Simulation summary

Q: What does HSE06 give for Se1 Te1 Zn2 (P3m1, No. 156) (remark: doubtful: it includes the strain energy of another functional's geometry)?
A: The formation energy from the elements is -0.71 eV/atom.

Task: estimate the r2SCAN result for TlNbO3 (P4mm).
Answer: formation energy from the elements -2.34 eV/atom

Q: What does PBEsol give for CeCuSeTe (R-3m)?
A: The formation energy from the elements is -0.92 eV/atom.

Task: estimate the PET-OMAD-S (machine-learned potential) result for Mg1 Sr1 Zn1 (P4/nmm, No. 129).
Answer: formation energy from the elements -0.15 eV/atom

Q: What does HSE06 give for AlInF4 (C2/c) (remark: doubtful)?
A: The formation energy from the elements is -3.05 eV/atom.

Task: estimate the LDA result for Pd2 Si3 (P6_3/mmc, No. 194).
Answer: formation energy from the elements -0.39 eV/atom

Q: What does PBEsol give for Mo2 P4 Ta1 W1 (Pmm2, No. 25)?
A: The formation energy from the elements is -0.75 eV/atom.

Task: estimate the MACE-MPA-0 (machine-learned potential) result for Ba2 Bi1 O6 Sc1 (Fm-3m, No. 225).
Answer: formation energy from the elements -2.56 eV/atom